Computed values

[r2SCAN, at 300 K with vibrations] Eu3ErGa2 (space group Pmc21, orthorhombic): mean atomic volume at T = 300 K (r²SCAN, lattice vibrations included) = 29.32 A^3/atom
[r²SCAN] ZrV2O6F2 (space group P-3m1): mean atomic volume = 16.2 A^3/atom
[time-dependent r2SCAN] chalcopyrite BeCN2 (space group I-42d): position of the main maximum of −Im(1/ε) in TD-DFT = 31.1 eV
[r²SCAN] Cu3Au-type TaIr3: ρ(300 K) for 8 nm × 8 nm wire from r2SCAN = 25.3 μΩ-cm